{"formula": "Ca2IrCu3", "sg": "R-3m", "xc": "r²SCAN", "CIELAB lightness L*": 83, "CIE 1976 a* coordinate": -1, "color parameter b*": 2, "chroma in the CIE L*a*b* colour space": 3}
{"formula": "monoclinic Ta6Ru5Rh", "sg": "C2/m", "xc": "r²SCAN", "CIELAB lightness L*": 80, "CIE 1976 a* coordinate": 0.00, "color parameter b*": -1, "chroma in the CIE L*a*b* colour space": 1}
{"formula": "hexagonal W2MnFe3", "sg": "P6_3/mmc", "xc": "r²SCAN", "CIELAB lightness L*": 82, "CIE 1976 a* coordinate": 2, "color parameter b*": 3, "chroma in the CIE L*a*b* colour space": 4}
{"formula": "tetragonal Mg2Ni3IrSi4", "sg": "P-4m2", "xc": "r²SCAN", "CIELAB lightness L*": 81, "CIE 1976 a* coordinate": -5, "color parameter b*": 1, "chroma in the CIE L*a*b* colour space": 5}
{"formula": "D8₈ Mn5Si3", "xc": "r²SCAN", "CIELAB lightness L*": 77, "CIE 1976 a* coordinate": 1, "color parameter b*": 3, "chroma in the CIE L*a*b* colour space": 3}
{"formula": "rhombohedral Sc4Rh2PdAu", "sg": "R-3m", "xc": "r²SCAN", "CIELAB lightness L*": 71, "CIE 1976 a* coordinate": 13, "color parameter b*": 18, "chroma in the CIE L*a*b* colour space": 23}
{"formula": "monoclinic SrMg2Zn2", "sg": "C2/m", "xc": "r²SCAN", "CIELAB lightness L*": 82, "CIE 1976 a* coordinate": 3, "color parameter b*": -3, "chroma in the CIE L*a*b* colour space": 5}
{"formula": "orthorhombic ScMg3Au2", "sg": "Pmc2_1", "xc": "r²SCAN", "CIELAB lightness L*": 85, "CIE 1976 a* coordinate": -1, "color parameter b*": 4, "chroma in the CIE L*a*b* colour space": 4}
{"formula": "tetragonal TaMn3Rh4", "sg": "P4/mmm", "xc": "r²SCAN", "CIELAB lightness L*": 79, "CIE 1976 a* coordinate": 2, "color parameter b*": 4, "chroma in the CIE L*a*b* colour space": 5}
{"formula": "tetragonal Ba2In4Ga3Sn", "sg": "P-4m2", "xc": "r²SCAN", "CIELAB lightness L*": 82, "CIE 1976 a* coordinate": 0.00, "color parameter b*": -3, "chroma in the CIE L*a*b* colour space": 3}
{"formula": "triclinic Cu6AuAl2", "sg": "P-1", "xc": "r²SCAN", "CIELAB lightness L*": 81, "CIE 1976 a* coordinate": 18, "color parameter b*": 9, "chroma in the CIE L*a*b* colour space": 20}
{"formula": "monoclinic Mg3Pd2In4", "sg": "C2/m", "xc": "r²SCAN", "CIELAB lightness L*": 88, "CIE 1976 a* coordinate": -1, "color parameter b*": 1, "chroma in the CIE L*a*b* colour space": 1}
{"formula": "Ca7As3N2", "sg": "Cmmm", "xc": "r2SCAN+rVV10", "CIELAB lightness L*": 54, "CIE 1976 a* coordinate": -1, "color parameter b*": -11, "chroma in the CIE L*a*b* colour space": 11}
{"formula": "monoclinic Ca2CuGa3", "sg": "Cm", "xc": "r²SCAN", "CIELAB lightness L*": 80, "CIE 1976 a* coordinate": -4, "color parameter b*": 0.00, "chroma in the CIE L*a*b* colour space": 4}
{"formula": "rhombohedral YSc2Rh9", "sg": "R-3m", "xc": "r²SCAN", "CIELAB lightness L*": 84, "CIE 1976 a* coordinate": 2, "color parameter b*": 0.00, "chroma in the CIE L*a*b* colour space": 2}
{"formula": "rhombohedral Y4Pd3", "sg": "R-3m", "xc": "r²SCAN", "CIELAB lightness L*": 74, "CIE 1976 a* coordinate": 0.00, "color parameter b*": 11, "chroma in the CIE L*a*b* colour space": 11}